DFT results

1. SrPtAl2Si in I4mm: r2SCAN E_form -0.8 eV atom⁻¹
2. Sn3Si2 in Imma: LDA E_form 0.1 eV atom⁻¹